DFT results

Formula  Symmetry  Case  Theory  Remark  net magnetic moment μ [μ_B/atom]  experiment
PbMn4SeTe4  R3m  -  PBEsol  -  1.94  -
Pb2FeNbO6  P4/mmm  -  PBEsol  -  0.39  -
hcp Ni  P63/mmc  -  PBEsol  -  0.59  Ni (fcc, Fm-3m): saturation moment per atom = 0.6 μB
InVCSn  P3m1  at 2 GPa  PBEsol  -  0.05  -
Mn3TeO6  R-3  -  r²SCAN  -  0.00  -
CoNiAl2  P4/mmm  -  LDA  -  0.00  -
MnZnO3  R32  +1.5% isotropic strain within the (0001) plane  PBEsol  -  0.00  -
Ag5CrF8  R-3m  -  PBE+U  -  0.21  -
FeAu7  I4/mmm  uniaxially strained by -2% along [110]  PBEsol  -  0.00  -
Co3Ni5B4  Amm2  -  PBEsol  -  0.15  -
V3Mn3Sn2  Pm  at 5 GPa  r²SCAN  doubtful  0.74  -
CoAl  R-3m  +1% isotropic strain within the (0001) plane  r2SCAN+rVV10  -  0.84  -
MnTe  P6_3/mmc  under +1.5% shear between [0001] and [1-100]  rSCAN  -  0.00  -
spinel CoRh2O4  -  -  r²SCAN  -  0.43  -
B-phase VO2  -  uniaxially strained by -3% along [100]  PBEsol  -  0.33  -
FeNi3B2  Fmm2  uniaxially strained by +2% along [010]  PBEsol  not the ground state  0.34  -